First-principles data

| compound | symmetry | case | method | result | expt. |
|---|---|---|---|---|---|
| intermetallic LaZn<sub>5</sub> | P6/mmm, No. 191 | - | PBEsol | lattice constant a 5.353 Å; lattice constant c 4.195 Å; density 7.429 g/cm³; mean distance to the nearest neighbour 2.686 Å | a = 5.427, c = 4.225 Å (CaCu5 type) |
| intermetallic HfCo<sub>2</sub> | Fd-3m, No. 227 | at a pressure of 6 GPa | LDA | lattice constant a 6.644 Å; density 13.43 g/cm³; mean distance to the nearest neighbour 2.484 Å; shortest distance from Hf to its first shell of neighbours 2.754 Å; longest distance from Hf to its first shell of neighbours 2.877 Å; change in volume -2.379 % | HfCo2 (C15, Fd-3m) at ambient pressure: a = 6.896 Å (298 K) |